DFT-LDA gives Hg2SeTe (Pmc21, orthorhombic) (remark: doubtful: it includes the strain energy of another functional's geometry) an E_form of -0.15 eV per atom.
SevenNet-0 (machine-learned potential) predicts that a neutral P vacancy (site 2 of 3) in In4Al2P3Sb3 (P3m1) (36-atom cell, from the pure elements) has a ΔEf of 1.99 eV.
r²SCAN predicts that arsenic replacing phosphorus (3-fold site) in Au2P3 (C2/m, monoclinic) (doped with 8.33% arsenic) has a calculated electronic gap between occupied and empty levels of 0.000 eV.
DFT-LDA predicts that Sc2VN3 (P-3m1, trigonal) has a B0 of 275 GPa.
GGA-PBEsol gives La3Si2 (P4/mbm) a DOS near EF (about ±0.4 eV) of 1.031 states/eV per atom.
GGA-PBE gives the (010) face of HZO (HfZrO4) (Pmmn, orthorhombic) (7.2 Å thick film) an EA of 2.38 eV.
GGA-PBEsol gives a neutral vacancy on the tin sublattice (10-fold site) in Pt2Sn3 (P63/mmc, hexagonal) (30-atom cell, Pt-rich growth conditions) a ΔEf of 0.70 eV.
GGA-PBE predicts that Sr4Sn2BiSbP4 (I4mm) has a DOS near EF (about ±0.4 eV) of 0.278 states/eV per atom, a Hill-averaged shear modulus GH of 21.97 GPa, a VRH-averaged elastic modulus E of 56.18 GPa, a highest Γ-point phonon frequency of the simulation cell of 333.9 cm⁻¹ and an enthalpy of mixing ΔH_mix from the P4mm end members Sr2SnBiP2 and Sr2SnSbP2 of 0.433 meV atom⁻¹.
GGA-PBE gives the δ-Ni2Al3 (0001) surface (P-3m1, trigonal) (9.8 Å thick film) a surface energy σ of 1.69 J m-2.
HSE06@PBE gives the (110) face of galena (lead(II) sulfide) (8.3 Å thick film) a calculated Eg^dir of 1.953 eV. In experiments on bulk PbS (rocksalt, Fm-3m), the smallest direct gap is 0.41 eV (300 K).
DFT-LDA gives a sheet of 3R-molybdenum diselenide (R3m, rhombohedral) (4L) (remark: doubtful) an EA of 4.12 eV.
DFT-LDA predicts that Co3NiSi8 (Pm-3m, cubic) (remark: doubtful) has a DOS near EF (about ±0.4 eV) of 0.291 states/eV per atom.